compound & space group & system & method & result \\
\hline
Mn2CoSn & F-43m & +2.4% uniaxial strain along [111], other dimensions held & WC & density of states within about 0.2 eV of the Fermi level 1.268 states/eV per atom; mean Fermi velocity 2.167 10⁵ m/s; spin polarisation near the Fermi level -57.98 %; largest spin moment on one atom 3.215 μB \\
Zn2Si & #225 & - & HSE & density of states within about 0.2 eV of the Fermi level 0.167 states/eV per atom; mean Fermi velocity 10.47 10⁵ m/s; shear modulus (Hill average) 33.91 GPa; Young's modulus (Hill average) 88.57 GPa; elastic constant C11 108.7 GPa; elastic constant C12 59.77 GPa \\